Simulation summary

LC-ωPBE-D3(BJ)/SMD//B3LYP-D4 run on aqueous cleavage of the Si-H bond of Si(OSiH3)(SiH3)2-H (a cluster model of silicon's native oxide) by HF with H3O⁺, 3 additional explicit water molecules, 1 M preassociated etchant, associative pathway (remark: this method missed its lab check) finished: largest free energy barrier at 25 °C measured from the reactants or any preceding minimum = 89.9 kJ mol⁻¹, lg(k/s⁻¹) per bond from Eyring theory at 25 °C and c(preassociated etchant) = 1 mol/L = -3.0
ωB97M-V/C-PCM//B3LYP-D4 run on wet-etch step in which HF, with H₃O⁺ present, breaks the Si-Si bond of SiHF-Si on an edge of a ten-atom silicon cluster terminated by H (cluster model of the (100) Si face), in aqueous solution, 3 additional explicit water molecules, 1 M preassociated etchant, associative pathway (remark: this method missed its lab check; B3LYP-D4 and ωB97M-V disagree, so the saddle may be misplaced) finished: largest free energy barrier at 25 °C measured from the reactants or any preceding minimum = 121.9 kJ mol⁻¹, lg(k/s⁻¹) per bond from Eyring theory at 25 °C and c(preassociated etchant) = 1 mol/L = -8.6
PBE0-D3(BJ)/SMD//B3LYP-D4 run on Al–O bond cleavage in AlCl₂(H₂O)-OAl(OH)₂(H₂O) (a cluster model of Al₂O₃) by HF₂⁻ in aqueous solution, 3 added explicit waters, c(etchant) = 1 mol/L, via initial addition of the new group to the metal (remark: this method missed its lab check; the metal has fewer neighbors than in many solids, so may react far more easily than its film; the metal may hold too few waters; ωB97M-V's barriers on metals are below measured ones; forms with a further bridge, which can be much lower, were left out) finished: largest free energy barrier at 25 °C measured from the reactants or any preceding minimum = 26.8 kJ mol⁻¹, log10 of the Eyring rate constant per bond (s⁻¹) at 25 °C and 1 M etchant = 8.1
LC-ωPBE-D3(BJ)/SMD//B3LYP-D4 run on Si-O acid hydrolysis step in wet etching of Hf silicate with aqueous H₃O⁺ (cluster model SiF₃-OHf(OH)₃), 3 extra explicit H2O, [etchant] = 1 M, associative pathway (remark: this method missed its lab check; the metal has fewer neighbors than in many solids, so may react far more easily than its film; the metal may hold too few waters; forms with a further bridge, which can be much lower, were left out) finished: largest free energy barrier at 25 °C measured from the reactants or any preceding minimum = 41.0 kJ mol⁻¹, log10 of the Eyring rate constant per bond (s⁻¹) at 25 °C and 1 M etchant = 5.6
ωB97M-V/C-PCM//B3LYP-D4 run on neutral Si–O bond hydrolysis in SiF₃–OSiH₃ (SiO₂ cluster model) in water, alternative associative route rather than the lowest found, in neat water with 4 additional explicit waters (remark: this method missed its lab check) finished: largest free energy barrier at 25 °C measured from the reactants or any preceding minimum = 39.1 kJ mol⁻¹
LC-ωPBE-D3(BJ)/SMD//B3LYP-D4 run on the aqueous cleavage of the In-O bond of In(OH)2(H2O)-OSi(OH)3 (a cluster model of a silicate of In) by F⁻, 3 further explicit waters, etchant at 1 mol/L, a path on which the metal first binds the new group (remark: this method missed its lab check; the metal has fewer neighbors than in many solids, so may react far more easily than its film; the metal may hold too few waters; ωB97M-V's barriers on metals are below measured ones; forms with a further bridge, which can be much lower, were left out) finished: largest free energy barrier at 25 °C measured from the reactants or any preceding minimum = 27.1 kJ mol⁻¹, log10 of the Eyring rate constant per bond (s⁻¹) at 25 °C and 1 M etchant = 8.0
ωB97M-V/C-PCM//B3LYP-D4 run on acid hydrolysis of the Si–O bond in the SiO₂ cluster model Si(OH)₂F-OSi(OH)₃ by aqueous H₃O⁺, no explicit water beyond the model, etchant concentration 1 mol·L⁻¹, associative mechanism (remark: this method missed its lab check; with so few waters the barrier may be far off) finished: largest free energy barrier at 25 °C measured from the reactants or any preceding minimum = 90.4 kJ mol⁻¹, log10 of the Eyring rate constant per bond (s⁻¹) at 25 °C and 1 M etchant = -3.0
ωB97M-V/SMD//B3LYP-D4 run on the aqueous cleavage of the Si-C bond of Si(OSiH3)2(OH)-CH3 (a cluster model of a low-k organosilicate) by two HF, 3 further explicit waters, etchant at 1 mol/L, its parts already together, an alternative to the lowest path found, associative path (remark: this method missed its lab check) finished: largest free energy barrier at 25 °C measured from the reactants or any preceding minimum = 181.1 kJ mol⁻¹
ωB97M-V/C-PCM//B3LYP-D4 run on the aqueous oxidation of the Ge-Ge bond of Ge(OH)3-GeH3 (a cluster model of germanium) by peracetic acid with HF, 3 further explicit waters, etchant at 1 mol/L, its parts already together, multistep oxidation (remark: this method missed its lab check; ωB97M-V's barriers for Ge and SiGe are far above those from measured etch rates) finished: largest free energy barrier at 25 °C measured from the reactants or any preceding minimum = 92.5 kJ mol⁻¹, lg(k/s⁻¹) per bond from Eyring theory at 25 °C and c(preassociated etchant) = 1 mol/L = -3.4
PBE0-D3(BJ)/SMD//B3LYP-D4 run on the aqueous cleavage of the Si-O bond of SiF3-OSi(OH)3 (a cluster model of SiO2) by F⁻, 6 further explicit waters, etchant at 1 mol/L, associative path (remark: this method missed its lab check) finished: largest free energy barrier at 25 °C measured from the reactants or any preceding minimum = 33.0 kJ mol⁻¹, log10 of the Eyring rate constant per bond (s⁻¹) at 25 °C and 1 M etchant = 7.0
ωB97M-V/SMD//B3LYP-D4 run on the aqueous cleavage of the Si-O bond of Si(CH3)(OH)2-OSiH3 (a cluster model of a low-k organosilicate) by acid hydrolysis with H3O⁺, 6 further explicit waters, etchant at 1 mol/L, associative path (remark: this method missed its lab check; probably too high, as the hydronium must stay beside the bond) finished: largest free energy barrier at 25 °C measured from the reactants or any preceding minimum = 74.7 kJ mol⁻¹, log10 of the Eyring rate constant per bond (s⁻¹) at 25 °C and 1 M etchant = -0.3, log10 of the bimolecular Eyring rate constant per bond (L mol⁻¹ s⁻¹, 25 °C, dilute limit) = -0.3
LC-ωPBE-D3(BJ)/SMD//B3LYP-D4 run on aqueous cleavage of the Si-O bond of Si(OH)₃-OB(OH)₂ (a cluster model of borosilicate glass) by HF with HCl, 3 additional explicit water molecules, 1 M preassociated etchant, alternative associative pathway, not the lowest path found (remark: this method missed its lab check) finished: largest free energy barrier at 25 °C measured from the reactants or any preceding minimum = 56.2 kJ mol⁻¹
r²SCAN-D4/SMD//B3LYP-D4 run on aqueous cleavage of the Si-O bond of Si(OH)3-OAs(OH)2 (a cluster model of arsenic-doped oxide) by H3PO4 with H3O⁺, 3 additional explicit water molecules, 1 M preassociated etchant, associative pathway (remark: this method missed its lab check) finished: largest free energy barrier at 25 °C measured from the reactants or any preceding minimum = 49.4 kJ mol⁻¹, lg(k/s⁻¹) per bond from Eyring theory at 25 °C and c(preassociated etchant) = 1 mol/L = 4.1
ωB97M-V/SMD//B3LYP-D4 run on reaction of H₂O₂ with Ge(OGeH₃)₂(OH)–OGeH₃ (model compound for GeO₂) in water that cleaves the Ge–O linkage but not the reagent's O–O bond, 3 extra explicit H2O, [etchant] = 1 M, associative pathway (remark: this method missed its lab check) finished: largest free energy barrier at 25 °C measured from the reactants or any preceding minimum = 70.0 kJ mol⁻¹, log10 of the Eyring rate constant per bond (s⁻¹) at 25 °C and 1 M etchant = 0.5, log10 of the bimolecular Eyring rate constant per bond (L mol⁻¹ s⁻¹, 25 °C, dilute limit) = 0.5
ωB97M-V/C-PCM//B3LYP-D4 run on the aqueous cleavage of the Si-O bond of SiF3-OAl(OH)2(H2O) (a cluster model of a silicate of Al) by water (helped by H3PO4), 3 further explicit waters, etchant at 1 mol/L, an alternative to the lowest path found, associative path (remark: this method missed its lab check; the metal has fewer neighbors than in many solids, so may react far more easily than its film; the metal may hold too few waters; forms with a further bridge, which can be much lower, were left out) finished: largest free energy barrier at 25 °C measured from the reactants or any preceding minimum = 50.4 kJ mol⁻¹
LC-ωPBE-D3(BJ)/SMD//B3LYP-D4 run on H₃O⁺-assisted cleavage of the Ge-F bond of Ge(OH)₃-F by HF in aqueous solution, 3 additional explicit water molecules, 1 M preassociated etchant, associative pathway (remark: this method missed its lab check) finished: activation free energy at 25 °C (largest rise from the reactants or any earlier minimum, on or off the pathway) = 41.1 kJ mol⁻¹, lg(k/s⁻¹) per bond from Eyring theory at 25 °C and c(preassociated etchant) = 1 mol/L = 5.6